Simulation summary

compound & symmetry & theory & width of the hyperbolic range of photon energy [eV] & chroma C* & lightness L* & redness a* & yellowness b* & least plasma energy over polarisations [eV] \\
\hline
Ga4GeW2 & P4/mbm & r2SCAN+rVV10 & 0.00 & 8 & 79 & 3 & 7 & 3.73 \\
Pd6Sb2Si & P-62m & r2SCAN meta-GGA & 0.00 & 8 & 82 & -2 & 8 & 4.18 \\
IrSn2 & Fm-3m & r2SCAN meta-GGA & 0.00 & 6 & 73 & 2 & 6 & 6.00 \\
AlI3La2 & P-6m2 & r2SCAN meta-GGA & 0.00 & 6 & 53 & 1 & -6 & 0.10 \\